First-principles data

According to HSE, the Nb-Sr pair (Nb_Zr–Sr_Zr) in monoclinic zirconium oxide (charge 0, spin 1/2, about C1 symmetry, nucleus: Zr with 7 O at 2.04 to 2.32 Å, 3.91 Å from the atom with the most spin) (remark: this charge is never the stable one; the sign means little, as η is near 1) has a ⁹¹Zr nuclear quadrupole coupling constant (NQCC) of 24.4 MHz and an electric field gradient asymmetry parameter of 0.94. At the PBEsol on HSE06 geometries level, the Al-W pair (Al_Zr–W_Hf) in ordered Hf₀.₅Zr₀.₅O₂ (Pc, monoclinic) (polar orthorhombic phase, Hf and Zr in alternate (001) planes, charge -3, spin 1, about C1 symmetry, nucleus: Zr with 7 O at 2.04 to 2.29 Å, 3.44 Å from the atom with the most spin) (remark: not checked against measurements) shows a ⁹¹Zr nuclear quadrupole coupling constant (NQCC) of 17.6 MHz.